Simulation summary

P42/nmc-phase HfO2 whose cation sites are 12.5% Sc and whose O sites are 3.12% vacant, the vacancies compensating the dopant, εxx = εyy = -2% referred to the polar phase's (111) plane, this phase's own lowest-energy orientation, one SQS realization, Hf28Sc4O62 | PBEsol (remark: not checked against measurements; the tetragonal cell is distorted, and is tetragonal only on average) | shortest edge of the pseudocubic cell 5.045 Å | middle edge of the pseudocubic cell 5.049 Å | longest edge of the pseudocubic cell 5.121 Å
Y-substituted m-phase Hf0.25Zr0.75O2 (P21/c) with an Y cation fraction of 12.5% and a compensating O-vacancy fraction of 3.12%, fully relaxed, single Zr21Hf7Y4O62 SQS | r2SCAN+rVV10 (remark: not checked against measurements) | shortest edge of the pseudocubic cell 5.169 Å | middle edge of the pseudocubic cell 5.226 Å | longest edge of the pseudocubic cell 5.320 Å
antipolar orthorhombic (Pbca) Hf0.5Zr0.5O2 with W on 6.25% of the cation sites and compensating vacancies on 3.12% of the cation sites, stress-free, one quasi-random Zr15Hf14W2O64 cell | r²SCAN (remark: not checked against measurements) | shortest edge of the pseudocubic cell 5.020 Å | middle edge of the pseudocubic cell 5.066 Å | longest edge of the pseudocubic cell 5.240 Å
monoclinic (P21/c) ZrO2 with uncompensated vacancies on 1.56% of the O sites, clamped to the polar phase's (001) plane at -2% biaxial strain, in its own lowest orientation, Zr32O63 cell | PBEsol (remark: not checked against measurements) | shortest edge of the pseudocubic cell 4.950 Å | middle edge of the pseudocubic cell 5.150 Å | longest edge of the pseudocubic cell 5.359 Å